DFT results

With r²SCAN, we obtain for NbNa₄O₄ (I4/mmm, No. 139) a ρ of 4.04 g/cm3, a decomposition energy (negative if stable) of 219 meV atom⁻¹ and an E_coh of 4.40 eV/atom.

With r2SCAN+rVV10, we obtain for SnIn₃Pt₄Ti₄Li₃ (R3m, No. 160) a ρ of 9.78 g/cm3, a decomposition energy (negative if stable) of 9 meV atom⁻¹ and an E_coh of 4.80 eV/atom.

With r²SCAN, we obtain for GaFe₂ (Immm, No. 71) a ρ of 8.07 g/cm3, a decomposition energy (negative if stable) of 64 meV atom⁻¹, an E_coh of 4.11 eV/atom and a DOS at EF of 0.42 per eV per atom.

With r²SCAN, we obtain for CdSiP₂ chalcopyrite a ρ of 3.97 g/cm3, a decomposition energy (negative if stable) of -114 meV atom⁻¹ and an E_coh of 3.42 eV/atom. In the lab, it shows a density of 4 g/cm³ (chalcopyrite).

Calculations on HfCrSbO₆ (P3̄1c, No. 163) with r2SCAN+U yield a ρ of 7.34 g/cm3 and a decomposition energy (negative if stable) of 40 meV atom⁻¹.

With r²SCAN, we obtain for CuZnAuSiTe4 (I-4) a ρ of 6.43 g/cm3, a decomposition energy (negative if stable) of 53 meV atom⁻¹ and an E_coh of 3.00 eV/atom.

Calculations on LiIr2SnGe2 (P63/mmc) with r²SCAN yield a ρ of 11.47 g/cm3, a decomposition energy (negative if stable) of 34 meV atom⁻¹, an E_coh of 4.84 eV/atom and a DOS at EF of 0.28 per eV per atom.

With r2SCAN+rVV10, we obtain for Ba₃Se₄ (C2/m, No. 12) a ρ of 4.86 g/cm3, a decomposition energy (negative if stable) of 87 meV atom⁻¹ and an E_coh of 4.48 eV/atom.

Calculations on Sr₈Sb₄SeS (I4̄, No. 82) with r2SCAN+rVV10 yield a ρ of 4.65 g/cm3, a decomposition energy (negative if stable) of 30 meV atom⁻¹ and an E_coh of 3.89 eV/atom.

With r²SCAN, we obtain for SnTiF₆ (P1, No. 1) a ρ of 3.97 g/cm3, a decomposition energy (negative if stable) of 8 meV atom⁻¹ and an E_coh of 4.85 eV/atom.

With r²SCAN, we obtain for B₅P₅H₂₀F₄ (P1, No. 1) a ρ of 1.29 g/cm3, a decomposition energy (negative if stable) of -23 meV atom⁻¹ and an E_coh of 3.49 eV/atom.

With r²SCAN, we obtain for ZnSb₂ (I4₁/amd, No. 141) a ρ of 5.63 g/cm3, a decomposition energy (negative if stable) of 20 meV atom⁻¹, an E_coh of 2.26 eV/atom and a DOS at EF of 0.07 per eV per atom.

With r²SCAN, we obtain for Ti3ZnO (Cmcm) a ρ of 5.58 g/cm3, a decomposition energy (negative if stable) of 0 meV atom⁻¹, an E_coh of 4.96 eV/atom and a DOS at EF of 0.61 per eV per atom.

With r²SCAN, we obtain for HgBa₂Si (Fm3̄m, No. 225) a ρ of 6.14 g/cm3, a decomposition energy (negative if stable) of 70 meV atom⁻¹ and an E_coh of 2.79 eV/atom.

Calculations on Sn₈Ti₂O₅ (P2₁, No. 4) with r²SCAN yield a ρ of 5.28 g/cm3, a decomposition energy (negative if stable) of 90 meV atom⁻¹, an E_coh of 4.74 eV/atom and a DOS at EF of 0.00 per eV per atom.

Calculations on BaGe₂P₂ (R3̄m, No. 166) with r²SCAN yield a ρ of 4.83 g/cm3, a decomposition energy (negative if stable) of 213 meV atom⁻¹, an E_coh of 3.73 eV/atom and a DOS at EF of 0.05 per eV per atom. In experiments on BaGe2P2 (P42mc), the density is 4.6 g/cm³ (single crystal, measured density).

With r²SCAN, we obtain for Mg₃B₅C (R32, No. 155) a ρ of 2.82 g/cm3, a decomposition energy (negative if stable) of -2 meV atom⁻¹, an E_coh of 5.04 eV/atom and a DOS at EF of 0.09 per eV per atom.

With r²SCAN, we obtain for CaZrN2 (R-3m) a ρ of 4.98 g/cm3, a decomposition energy (negative if stable) of -158 meV atom⁻¹ and an E_coh of 6.10 eV/atom.

Calculations on Ti₂Zr (Cmcm, No. 63) with r²SCAN yield a ρ of 5.31 g/cm3, an E_coh of 4.96 eV/atom and a DOS at EF of 0.895 per eV per atom.

With r2SCAN+rVV10, we obtain for ordered Ga₀.₂₅Al₀.₇₅As (P3m1, No. 156) a ρ of 4.12 g/cm3, a decomposition energy (negative if stable) of 5 meV atom⁻¹ and an E_coh of 3.87 eV/atom.

With GGA-PBEsol, we obtain for Nb₂Ge (I4/mmm, No. 139) a ρ of 8.49 g/cm3, a decomposition energy (negative if stable) of 80 meV atom⁻¹ and a DOS at EF of 0.52 per eV per atom.

Calculations on Be₃TeSe₂ (Cmc2₁, No. 36) with r2SCAN+rVV10 yield a ρ of 4.61 g/cm3, a decomposition energy (negative if stable) of 31 meV atom⁻¹ and an E_coh of 4.01 eV/atom.

With r²SCAN, we obtain for CaFe2O4-type Sc₂SrO₄ a ρ of 4.60 g/cm3, a decomposition energy (negative if stable) of -42 meV atom⁻¹ and an E_coh of 6.68 eV/atom. Measurements on it find a density of 4.59 g/cm³.

With r²SCAN, we obtain for AlFe₃Y₂ (R3̄m, No. 166) a ρ of 5.89 g/cm3, a decomposition energy (negative if stable) of 55 meV atom⁻¹, an E_coh of 4.42 eV/atom and a DOS at EF of 0.69 per eV per atom.